First-principles data

[r²SCAN] Ca2NiWO6 (I4/m), keeping the Sr2NiWO6 lattice: mean distance to the closest neighbouring atom = 2.056 angstrom, average of the 12 shortest interatomic distances from the Ca site = 2.805 angstrom
[rev-vdW-DF2] BN (Fmm2), +2% uniaxial strain along [010], other dimensions held: mean distance to the closest neighbouring atom = 1.449 angstrom, d_min(N–first shell) = 1.449 angstrom, distance from nitrogen to the furthest atom in its first coordination sphere = 1.449 angstrom
[GGA-PBEsol] Re3S5Se, sheet: mean distance to the closest neighbouring atom = 2.380 angstrom, thickness t measured between outermost atomic centres = 3.353 angstrom, a-axis length = 3.088 angstrom, cell parameter along the b axis = 16.79 angstrom, average of the 6 shortest interatomic distances from the Re site = 2.414 angstrom
[r²SCAN] HgBe3S2Se2 (Pmm2), (010)-plane biaxial strain: +2%, cell clamped out of plane: mean distance to the closest neighbouring atom = 2.255 angstrom, d_min(Be–first shell) = 2.177 angstrom, distance from beryllium to the furthest atom in its first coordination sphere = 2.275 angstrom
[GGA-PBEsol] MnFeGaAs (P21), (010)-plane biaxial strain: +2.25%, cell clamped out of plane: mean distance to the closest neighbouring atom = 2.376 angstrom, d_min(As–first shell) = 2.347 angstrom, distance from arsenic to the furthest atom in its first coordination sphere = 3.051 angstrom
[GGA-PBE] AgNi2Al (P3m1), (10-10)-plane biaxial strain: -3.6%, cell clamped out of plane: mean distance to the closest neighbouring atom = 2.460 angstrom, d_min(Al–first shell) = 2.385 angstrom, distance from aluminum to the furthest atom in its first coordination sphere = 2.730 angstrom
[GGA-PBEsol] MoSe2, 2D form: mean distance to the closest neighbouring atom = 2.514 angstrom, thickness t measured between outermost atomic centres = 3.327 angstrom, a-axis length = 3.265 angstrom, average of the 6 shortest interatomic distances from the Mo site = 2.514 angstrom
[GGA-PBEsol] Pb3Si5 (Amm2), applied [001]–[010] shear of +3.6%: mean distance to the closest neighbouring atom = 2.479 angstrom, d_min(Si–first shell) = 2.368 angstrom, distance from silicon to the furthest atom in its first coordination sphere = 2.765 angstrom
[GGA-PBE] CdSnSeTe (P3m1), on the lattice of CdZnSeTe: mean distance to the closest neighbouring atom = 2.593 angstrom, average of the 4 shortest interatomic distances from the Sn site = 2.717 angstrom
[GGA-PBE] ordered Sn0.1Si0.4Ge0.5 (R3m), (11-20)-plane biaxial strain: +2%, cell clamped out of plane: mean distance to the closest neighbouring atom = 2.481 angstrom, d_min(Sn–first shell) = 2.603 angstrom, distance from tin to the furthest atom in its first coordination sphere = 2.664 angstrom
[GGA-PBEsol] BaCaZr2O6 (Pmm2), on the lattice of BaSrZr2O6: mean distance to the closest neighbouring atom = 2.160 angstrom, average of the 12 shortest interatomic distances from the Ca site = 2.902 angstrom
[GGA-PBEsol] Sc4InN5 (R-3m), +1.12% shear strain between [0001] and [1-100]: mean distance to the closest neighbouring atom = 2.233 angstrom, d_min(In–first shell) = 2.281 angstrom, distance from indium to the furthest atom in its first coordination sphere = 2.313 angstrom